Calculated properties

HSE12 run on (11-20)-oriented YScCu2Ga2 surface in P-3m1, 6.4 Å thick layer finished: WF = 4.16 eV